DFT results

With r2SCAN+rVV10, we obtain for the etch step (*O)3SiF + HF(g) + NH3(g) → (*O)2SiF2 + *OH + NH3(g) (HF breaking the Si-O back bond, with NH3 as the proton's relay) on a-SiO2 (1.4 free OH nm⁻²) (at the Si that starts bonded to F at 1.58, O at 1.62, O at 1.64 and O at 1.66 Å, whose 1.66 Å bond breaks, 1.45 nm² cell) (remark: not checked against measurements; one patch of a glass that a learned potential made; one site of one small amorphous model; the surface is metastable, as it has a lower form) a coadsorption energy E_coads of both reactant molecules (negative = bound) of -1.41 eV, a reaction energy from separated reactants to separated products at the most favorable site found of -2.01 eV and an energy of the adsorbed products relative to the separated reactants of -2.57 eV.